1. CdIn2O4 in I41/amd, Co substituting for Cd, 1 in 4: DFT (PBEsol) net μ_spin per cell 3.074 μB, largest local magnetic moment (spin contribution) 2.514 μB
2. UAl3 in Pm-3m, No. 221, silicon-for-aluminum substitution (Si_Al), 1 out of 24: AM05+SOC (remark: not the ground state; doubtful) net μ_spin per cell 13.2 μB
3. MgMn2P2O8F2 in P1, No. 1, neutral vacant fluorine site (Va_F) (next to 1 Mg and 1 Mn), periodic cell with 30 atoms: DFT (PBEsol) net μ_spin per cell 17 μB, largest local magnetic moment (spin contribution) 3.820 μB
4. TlHgInCl6 in P312, neutral Li interstitial, 27-atom cell: DFT (PBEsol) (remark: doubtful: the moment doesn't fit the electron count, so bands are partly filled on this k-mesh) net μ_spin per cell 0.750 μB, largest local magnetic moment (spin contribution) 0.083 μB
5. BaSi4O9 in P-6c2, No. 188, zinc-for-silicon substitution (Zn_Si) (6-fold site), 1 out of 8: r2SCAN-L net μ_spin per cell 2 μB, largest local magnetic moment (spin contribution) 0.211 μB
6. Li6NCl3 in P-3m1, No. 164, sulfur-for-chlorine substitution (S_Cl) (site 1 of 2), 1 out of 12: DFT (PBEsol) (remark: doubtful: the moment doesn't fit the electron count, so bands are partly filled on this k-mesh) net μ_spin per cell 0.556 μB, largest local magnetic moment (spin contribution) 0.103 μB
7. MnSb2O6 in P-31m, No. 162, neutral native manganese interstitial (Mn_i), periodic cell with 27 atoms: r2SCAN meta-GGA net μ_spin per cell 20 μB, largest local magnetic moment (spin contribution) 4.303 μB
8. Nb2O5 in C2/m, No. 12, calcium-for-niobium substitution (Ca_Nb), 1 out of 8: r2SCAN meta-GGA net μ_spin per cell 1 μB, largest local magnetic moment (spin contribution) 0.544 μB
9. CdZnSeTe in I2_12_12_1, No. 24, bismuth-for-selenium substitution (Bi_Se) (site 2 of 2), 1 out of 8: DFT-LDA (remark: doubtful) net μ_spin per cell 0.181 μB, largest local magnetic moment (spin contribution) 0.057 μB
10. CaMg2MnSe4 in Fmmm, No. 69, arsenic-for-selenium substitution (As_Se) (next to 1 Ca, 4 Mg and 1 Mn), 1 out of 16: r2SCAN+rVV10 net μ_spin per cell 1 μB, largest local magnetic moment (spin contribution) 4.466 μB
11. β-TeO3, lutetium-for-tellurium substitution (Lu_Te), with 12.5% lutetium: HLE17 net μ_spin per cell 3 μB, largest local magnetic moment (spin contribution) 0.326 μB
12. Na2CdMnCl6 in R3, No. 146, neutral native manganese interstitial (Mn_i), periodic cell with 30 atoms: MS0 net μ_spin per cell 20 μB, largest local magnetic moment (spin contribution) 4.553 μB